First-principles data

With DFT (r2SCAN), we obtain for Nb16Co15Ge16 (space group I-43m, #217) a formation energy of -0.47 eV atom⁻¹.
With hybrid DFT (HSE06), we obtain for wurtzite GeSi (space group P63mc, #186) a formation energy of 0.03 eV atom⁻¹.
Calculations on NaPdIn2Pb2 (space group Cmcm, #63) with DFT (r2SCAN) yield a formation energy of -0.28 eV atom⁻¹.
Calculations on GeSi5 (space group Pbam, #55) with r2SCAN+rVV10 yield a formation energy of 0.04 eV atom⁻¹.
Calculations on KLa4AlTiTa4O20 (space group P-1, #2) with DFT (r2SCAN) yield a formation energy of -3.35 eV atom⁻¹.
With r2SCAN+rVV10, we obtain for Ir4Si3As2Te3 (space group Pc, #7) a formation energy of -0.53 eV atom⁻¹.
With r2SCAN+rVV10, we obtain for AcSCl (space group R-3m, #166) a formation energy of -2.74 eV atom⁻¹.
With DFT (r2SCAN), we obtain for Zn2RhV3O8 (space group R-3m, #166) a formation energy of -2.09 eV atom⁻¹.
Measurements on AlPO4 (berlinite, P3121) find a formation enthalpy of -1692 kJ/mol (298 K). With DFT (r2SCAN), we obtain for AlPO4 (aluminum phosphate) (space group P-421c, #114) a formation energy of -2.83 eV atom⁻¹.
Calculations on BaLu2Te4 (space group Pnma) with HSEsol yield a formation energy of -1.74 eV atom⁻¹.
Calculations on Ga3AsS3 (space group R3m, #160) with DFT (r2SCAN) yield a formation energy of -0.68 eV atom⁻¹.
Calculations on Mg2RhBeB5 (space group Pbam, #55) with DFT (r2SCAN) yield a formation energy of -0.18 eV atom⁻¹.